First-principles data

Crystal & Space group & Case & Theory & Remark & Result \\
\hline
ordered In0.25Ga0.75P0.5Sb0.5 & #115 & under biaxial strain of -1% in the (001) plane & LDA & - & atomic volume 24.6 Å³ per atom \\
PbSc2 & #194 & constrained to the Sc2Sn lattice & PBEsol & - & lowest Γ-point phonon frequency excluding acoustic modes (imaginary reported as negative) 56.08 cm-1 \\
Hf2TaIr & P4/mmm & - & optB88-vdW & doubtful: it includes the strain energy of another functional's geometry & formation energy from the elements -0.50 eV/atom \\
Cs2MoOBr5 & I4mm & +3% biaxial strain in the (001) plane, other dimensions held & N12-SX & - & magnetization M 0.11 μB per atom \\
ordered Mg0.75Zn0.25O & #166 & -1.6% [1-100] uniaxial strain & r2SCAN & - & atomic volume 9.3 Å³ per atom \\
HfNbCN & Pmma & - & OFR2 & - & density of states within about 0.2 eV of the Fermi energy 0.302 states/eV per atom \\
FrCsPtH2 & Cmcm & - & HLE17 & doubtful & hole conductivity effective mass (directional harmonic mean) 1.605 mₑ \\
Cd6S5Se & C222 & - & PBEsol & doubtful & mean high-frequency relative permittivity 6.682; directionally averaged lattice thermal conductivity κ_L at 300 K 9.306 W/m-K; directionally averaged lattice thermal conductivity at 300 K without isotope scattering 9.563 W/m-K; orientationally averaged refractive index in the long-wavelength limit 2.585 \\